DFT results

AM05 predicts that the rhombohedral CsO3Cl(11-20) surface (R3m, no. 160) (9.5 Å slab) has an ionization potential (IP) of 6.2 eV.